Calculated properties

1. gaseous [Ca(NH2)2]2: PBE0-D3(BJ) shortest centre–ligand Ca–N bond length 2.193 Å, maximum centre–ligand Ca–N bond distance 2.506 Å, IAO net atomic charge on the central calcium atom 1.75 e, q(Ca) of the central atom from Bader analysis 1.58 e, distance between the two central atoms 3.047 Å